Calculations on neutral antisite vanadium on the nickel sublattice in sodium nickel vanadium fluoride (Na2NiVF7) [Imma, orthorhombic] (44-atom supercell) with DFT-r2SCAN (remark: not the ground state) yield a calculated HOMO-LUMO gap of 0.147 eV. Calculations on the neutral ruthenium self-interstitial (Ru_i) in barium ruthenium nitride (Ba2RuN2) [I4/mmm, tetragonal] (25-atom supercell) with rev-vdW-DF2 (remark: doubtful: the moment doesn't fit the electron count, so bands are partly filled on this k-mesh) yield a calculated HOMO-LUMO gap of 0.000 eV. Calculations on the neutral hydrogen vacancy (V_H) in NaLiSiH6 [P312, trigonal] (72-atom supercell) with evGW@r²SCAN yield a calculated HOMO-LUMO gap of 2.741 eV. With DFT-HSE06, we obtain for lutetium incorporated on the palladium sublattice (Lu_Pd) in pyrite-type PdSe2 (1/8 substitution) a calculated HOMO-LUMO gap of 0.000 eV. Calculations on Pb substituting for Au in Rb2AgAuH6 [I4/mmm] (1 in 4) with DFT-PBEsol yield a calculated HOMO-LUMO gap of 0.000 eV. With DFT-r2SCAN, we obtain for neutral antisite indium on the phosphorus sublattice (In_P) (site 1 of 2) in In3AlP3As [Cm, monoclinic] (32-atom supercell) (remark: doubtful: the moment doesn't fit the electron count, so bands are partly filled on this k-mesh) a calculated HOMO-LUMO gap of 0.000 eV. Calculations on tellurium incorporated on the vanadium sublattice (Te_V) in zinc vanadium oxide (Zn3V2O8) [Cmce, orthorhombic] (1/4 substitution) with optB86b-vdW yield a calculated HOMO-LUMO gap of 0.293 eV. With DFT-HSE06, we obtain for indium incorporated on the platinum sublattice (In_Pt) in calcium copper platinum oxide (Ca7CuPt2O12) [C2, monoclinic] (1/4 substitution) a calculated HOMO-LUMO gap of 1.774 eV, a total magnetic moment per cell of 1 Bohr magnetons and a largest local magnetic moment (spin contribution) of 0.703 Bohr magnetons. With DFT-r2SCAN, we obtain for chlorine incorporated on the sulfur sublattice (Cl_S) in palladium silver sulfide (Pd2AgS3) [P-3m1, trigonal] (1/18 substitution) a calculated HOMO-LUMO gap of 0.000 eV. With DFT (LDA), we obtain for lead incorporated on the yttrium sublattice (Pb_Y) (site 2 of 3) in yttrium scandium indium nitride (Y3Sc2InN6) [Cm, monoclinic] (1/6 substitution) a calculated HOMO-LUMO gap of 0.000 eV. Calculations on a neutral interstitial hydrogen atom (H_i) in ScPbIO6 [P312, trigonal] (27-atom supercell) with DFT-HSE06 yield a calculated HOMO-LUMO gap of 1.460 eV, a total magnetic moment per cell of 1 Bohr magnetons and a largest local magnetic moment (spin contribution) of 0.200 Bohr magnetons. Calculations on germanium incorporated on the sulfur sublattice (Ge_S) (site 3 of 3) in hafnium sulfide (HfS3) [P21/m, monoclinic] (1/24 substitution) with DD-RSH-CAM yield a calculated HOMO-LUMO gap of 0.896 eV, a total magnetic moment per cell of 2 Bohr magnetons and a largest local magnetic moment (spin contribution) of 0.584 Bohr magnetons. With DFT-PBEsol, we obtain for TiIrP [P31m] a calculated HOMO-LUMO gap of 0.000 eV. With DFT-HSE06, we obtain for silicon incorporated on the aluminum sublattice (Si_Al) (site 5 of 7) in GaAl7P7As [Cm, monoclinic] (14.3% Si doping) a calculated HOMO-LUMO gap of 0.000 eV. Calculations on hafnium platinum silicide (HfPtSi) [Pnma, orthorhombic] with SG4 yield a calculated HOMO-LUMO gap of 0.000 eV. With DFT-r2SCAN, we obtain for zinc incorporated on the silicon sublattice (Zn_Si) (site 4 of 4) in 8H-SiC [P63mc, hexagonal] (12.5% Zn doping) a calculated HOMO-LUMO gap of 0.000 eV. With AM05, we obtain for Hf4O [R-3] a calculated HOMO-LUMO gap of 0.000 eV. With DFT-PBEsol, we obtain for neutral antisite nickel on the palladium sublattice (Ni_Pd) in Sr-Pd-Ni compound Sr6PdNi [P-31c, trigonal] (32-atom supercell) a calculated HOMO-LUMO gap of 0.000 eV. Calculations on selenium incorporated on the aluminum sublattice (Se_Al) (site 1 of 2) in strontium aluminum oxide (SrAl4O7) [C2/c, monoclinic] (1/8 substitution) with DFT-PBEsol yield a calculated HOMO-LUMO gap of 0.516 eV. Calculations on germanium incorporated on the arsenic sublattice (Ge_As) in InGa3As2Sb2 [Cmm2, orthorhombic] (25% Ge doping) with DFT-HSE06 yield a calculated HOMO-LUMO gap of 0.000 eV. Calculations on a neutral interstitial lithium atom (Li_i) in Cs3H2F [P-3m1, trigonal] (24-atom supercell) with RS-DDH yield a calculated HOMO-LUMO gap of 0.000 eV. Calculations on antimony incorporated on the germanium sublattice (Sb_Ge) (next to 1 Se) in Ge4SeTe3 [Pmc21, orthorhombic] (12.5% Sb doping) with mBJ yield a calculated HOMO-LUMO gap of 0.000 eV. With RS-DDH, we obtain for neutral antisite palladium on the indium sublattice (Pd_In) in titanium palladium indium antimonide (Ti2Pd2InSb) [Fdd2, orthorhombic] (24-atom supercell) (remark: doubtful: the moment doesn't fit the electron count, so bands are partly filled on this k-mesh) a calculated HOMO-LUMO gap of 0.000 eV, a total magnetic moment per cell of 2 Bohr magnetons and a largest local magnetic moment (spin contribution) of 0.530 Bohr magnetons. With DFT (LDA), we obtain for gallium incorporated on the tellurium sublattice (Ga_Te) (site 1 of 3) in alpha-As2Te3 [C2/m, monoclinic] (1/18 substitution) a calculated HOMO-LUMO gap of 0.000 eV.